First-principles data

According to HSEsol, Cd<sub>2</sub>MgO<sub>6</sub>Te (R3, rhombohedral) has a ΔE<sub>f</sub> of -1.55 eV/atom.
At the PBE level, CuGe<sub>4</sub>Na<sub>3</sub> (Pmmn, orthorhombic) shows a ΔE<sub>f</sub> of -0.13 eV/atom.
At the r²SCAN level, sodium tricyanomethanide (NaC<sub>4</sub>N<sub>3</sub>) (P-1, triclinic) shows a ΔE<sub>f</sub> of 0.12 eV/atom.
According to r2SCANh, LiO<sub>4</sub>ScTi (Cm, monoclinic) has a ΔE<sub>f</sub> of -3.29 eV/atom.
According to PBEsol, YCoH4 (Cmcm) has a ΔE<sub>f</sub> of -0.55 eV/atom.
According to r²SCAN, Co<sub>4</sub>P<sub>2</sub>Zr (P4<sub>2</sub>/mnm, tetragonal) (no spin) has a ΔE<sub>f</sub> of -0.64 eV/atom.
According to r2SCAN0, nitratine (sodium nitrate) has a ΔE<sub>f</sub> of -0.96 eV/atom. As measured, it has a formation enthalpy of -467.9 kJ/mol (298 K).
According to r2SCAN+rVV10, LiOH·3H<sub>2</sub>O (Cm, monoclinic) has a ΔE<sub>f</sub> of -1.19 eV/atom.